Simulation summary

PET-MAD-S 1.6 (machine-learned potential) predicts that Mg7Bi2 (P-31m) has an energy of formation of -0.01 eV per atom. PBEsol gives BaLi2GeSSe3 (P1) (remark: doubtful: it relaxed to a cell whose proportions differ from the given one's by over 8%) an energy of formation of -1.19 eV per atom. r2SCAN gives CsPdAu3C6N6 (P312) (remark: doubtful) an energy of formation of 0.26 eV per atom. BEEF-vdW gives Pt4Au2InGa (P4/mmm) an energy of formation of -0.28 eV per atom. PBEsol gives AgAuBi8 (C222) an energy of formation of 0.04 eV per atom. SCAN gives NiGe (nickel germanide) (C2/m) (remark: doubtful: it includes the strain energy of another functional's geometry) an energy of formation of -0.22 eV per atom. HSE06+D3(BJ) gives C12H16Cl2AuN4O2 (P-1) (remark: doubtful: a missing or small moment may come from starting with too little spin, or none) an energy of formation of -0.16 eV per atom. LDA predicts that MnFe2In (P4/mmm) has an energy of formation of 0.28 eV per atom. PBEsol predicts that Co2OS (Pmmn) has an energy of formation of -0.50 eV per atom. PBEsol gives Ca2HfNbSe6 (P4/mmm) an energy of formation of -1.05 eV per atom. HSE06 predicts that CaZnOTe (P63mc) (remark: doubtful: it includes the strain energy of another functional's geometry) has an energy of formation of -1.70 eV per atom. HSE06 gives NiAg2Cu2Ir2 (P1) (P1 order with 46% unlike pairs) (remark: doubtful: it includes the strain energy of another functional's geometry) an energy of formation of 0.28 eV per atom. r2SCAN gives CsY2F7 (Cmmm) an energy of formation of -4.23 eV per atom. PET-MAD-S 1.6 (machine-learned potential) gives W2MoSiC4 (P3m1) (ordered P3m1 structure with 10% unlike-atom pairs) an energy of formation of 0.27 eV per atom. r²SCAN+D3(BJ) gives CH2As4 (P1) an energy of formation of 0.32 eV per atom. rVV10 gives Ta2Sn2S7Se (P3m1) an energy of formation of -0.73 eV per atom. In the lab, MnAl (phase not stated) shows a formation enthalpy of -43.4 kJ/mol. RPA@PBEsol predicts that tau-MnAl (P4/mmm) (remark: doubtful: it includes the strain energy of another functional's geometry) has an energy of formation of -0.26 eV per atom. PBEsol predicts that Sn6SSe4Te (P3m1) has an energy of formation of -0.42 eV per atom. When InS (Pnnm) is measured, the formation enthalpy is -133.9 kJ/mol, or -0.6939 eV/atom (298 K). r2SCAN predicts that InS (indium monosulfide) (Pm-3m) has an energy of formation of -0.26 eV per atom. r²SCAN+rVV10 predicts that In6GaAs7 (R3) has an energy of formation of -0.37 eV per atom. PBEsol gives Ba2InP2 (Cmc21) an energy of formation of -0.83 eV per atom. SCAN+rVV10 predicts that RbMgIrCl6 (P312) has an energy of formation of -1.56 eV per atom. PBEsol gives LaCoIrAsP (C222) an energy of formation of -0.87 eV per atom. BEEF-vdW gives W3VSe3Te5 (P3m1) (remark: doubtful: it includes the strain energy of another functional's geometry) an energy of formation of -0.23 eV per atom.